Computed values

Q: What does r²SCAN give for LaAg₂Si₂ (space group P4/nmm, tetragonal)?
A: The mean La Bader volume is 22.3 Å^3, the mean Ag Bader volume is 20.2 Å^3 and the mean Si Bader volume is 18.9 Å^3.

Task: estimate the r²SCAN result for Sr₃Pd₂Ag₉ (space group Immm, orthorhombic).
Answer: mean Sr Bader volume 19.2 Å^3, mean Pd Bader volume 21.7 Å^3 and mean Ag Bader volume 23.0 Å^3